Calculated properties

bare m-HfO<sub>2</sub>(001) surface, surface Hf atom (bonded to 5 O, and to Cl of the adsorbate; 0.6 Å below the adsorbate-free surface's top heavy atom) beside intact adsorbed ZrCl4, 0.95 nm⁻² coverage by r2SCAN on r2SCAN+rVV10 geometries (remark: the surface is metastable, as it has a lower form; partly dissociated, with a bond stretched by over 18%; a bond of the surface opens) → ground-state Bader charge of Hf 2.60 e, Q<sub>Bader</sub> of Hf (final state, incl. core-hole charge) 2.72 e
AlN(10-10) with one OH on each surface Al atom and one H on each surface N atom, Hf atom (in C8H25HfN4; bonded to 4 N, and to 2 O of the surface) of reacted Hf(NMe2)4 (split into C6H18HfN3 (on O) and C2H7N (with H from the slab, with no bond to the surface)), 1.08 nm⁻² coverage by r2SCAN on r2SCAN+rVV10 geometries (remark: the surface is metastable, as it has a lower form; other products may be lower) → ground-state Bader charge of Hf 2.48 e, Q<sub>Bader</sub> of Hf (final state, incl. core-hole charge) 2.50 e, ΔN<sub>Bader</sub> of the adsorbate (core-hole state minus ground state, overestimates charge transfer) 0.23
cubic niobium metal (Nb) (Im-3m, cubic), Hf<sub>Nb</sub> by r2SCAN → net Bader charge of hafnium 0.74 e, Hf site moment, m(Hf) 0 Bohr magnetons, relaxation volume 3.7 Å³, minimum Hf-Nb distance 2.92 angstrom
tetragonal hafnium orthosilicate (HfSiO<sub>4</sub>) (I4<sub>1</sub>/amd, tetragonal), F<sub>O</sub>-Va<sub>O</sub> pair, charge -1, atom: Hf with 6 O at 2.09 to 2.31 Å and 1 F at 2.21 Å, 2.2 Å from the defect by r2SCAN → ground-state Bader charge of Hf 2.58 e, Bader charge difference Δq of Hf (defective minus pristine crystal) -0.16 e
an extra Hf atom in hydrogenated amorphous silicon nitride (SiN:H) with 20% H, charge 0, mean over cells by r2SCAN (remark: the glass is a bond-switching model) → QTAIM charge of Hf at the start of migration 2.32 e, total magnetization at the starting point of the migration path 0.0 Bohr magnetons, d<sub>min</sub>(Hf–X), X = any atom, migration initial state 1.91 angstrom, strain energy of the glass in the initial state of migration 9.06 eV
beta-Si3N4 (P63/m), Hf on Si's site next to interstitial O, charge 0, atom: Hf with 5 N at 1.99 to 2.77 Å and 1 O at 2.03 Å, part of the defect by r2SCAN → ground-state Bader charge of Hf 2.33 e
sapphire (aluminium oxide), Hf<sub>Al</sub>-Hf<sub>Al</sub> pair, charge -2, atom: Hf with 6 O at 2.02 to 2.29 Å, part of the defect by r2SCAN → ground-state Bader charge of Hf 1.69 e
Hf_i in amorphous W<sub>50</sub>Si<sub>20</sub>N<sub>30</sub>, largest interstitial voids as initial sites, relaxed, arithmetic mean over sites by r2SCAN (remark: a learned potential made the glass) → q<sub>Bader</sub>(Hf) at the lowest-barrier saddle point 1.82 e, atomic volume of Hf from Bader analysis, saddle point of the easiest hop 12.8 Å³, m_Hf at the transition state (TS) of the lowest-barrier hop 0 Bohr magnetons, first-neighbor distance of Hf at the saddle of the hop with the lowest activation energy 2.07 angstrom